Calculated properties

formula; symmetry; case; theory; remark; substitution energy [eV]
RbScTe2; R-3m; Bi substituting for Te, 1 in 14; r2SCAN+D3(BJ)-ATM; doubtful: the k-mesh, or the interpolation on it, may be too coarse; 2.48
Ba2CaPt7Al2; C2/m; gallium-on-aluminum substitution (Ga_Al), 1 in every 6 substituted; GGA-PBEsol; -; 0.55
CaRh2GaGe; I4mm; silicon-on-gallium substitution (Si_Ga), 1 in every 5 substituted; N12; -; -0.84
HfNbTi2O8; Pmm2; phosphorus-on-oxygen substitution (P_O) (site 8 of 8), 1 in every 16 substituted; BEEF-vdW; doubtful: it includes the strain energy of another functional's geometry; 5.70
Pt3Al; I4/mcm; W substituting for Pt (site 1 of 2), 1 in 24; r2SCAN+SOC; -; 1.18
Mo3Al2C; P4132; tungsten-on-molybdenum substitution (W_Mo), 1 in every 12 substituted; rev-vdW-DF2; doubtful: it includes the strain energy of another functional's geometry; 0.29
ferroelectric LiNbO3; -; iridium-on-niobium substitution (Ir_Nb), 1 in every 8 substituted; r²SCAN; doubtful; 8.43
hexagonal delafossite ScCuO2; -; tungsten-on-scandium substitution (W_Sc), 1 in every 8 substituted; WC; doubtful: it includes the strain energy of another functional's geometry; 6.89
Ca2IrNiO6; C2/m; palladium-on-iridium substitution (Pd_Ir), 1 in every 4 substituted; r2SCAN+rVV10; doubtful: it includes the strain energy of another functional's geometry; 2.28
Cu2AlTeSe2; Cm; phosphorus-on-tellurium substitution (P_Te), 1 in every 6 substituted; MACE-MPA-0 (machine-learned potential); -; 0.60
post-perovskite MgGeO3; Cmcm; Ag substituting for Mg, 1 in 6; r²SCAN; -; 6.85
chalcopyrite CuInS2; I-42d; silver-on-indium substitution (Ag_In), 1 in every 8 substituted; HSE; doubtful: it includes the strain energy of another functional's geometry; 2.71
ordered Sn0.25Ge0.25Si0.5O2; P2/m; gallium-on-tin substitution (Ga_Sn), 1 in every 4 substituted; r²SCAN; -; 0.33
Ca6Mg2O; Fm-3m; nitrogen-on-oxygen substitution (N_O), 1 in every 4 substituted; DFT-LDA; doubtful: it includes the strain energy of another functional's geometry; 2.83
1T-PtSe2; P-3m1; aluminum-on-platinum substitution (Al_Pt), 1 in every 9 substituted; rev-vdW-DF2; -; -1.06
Ti2InN MAX phase; -; palladium-on-titanium substitution (Pd_Ti), 1 in every 16 substituted; GGA-PBEsol; -; 2.33